First-principles data

Calculations on α-ZrNBr with TASK yield a calculated bandgap energy of 2.58 eV.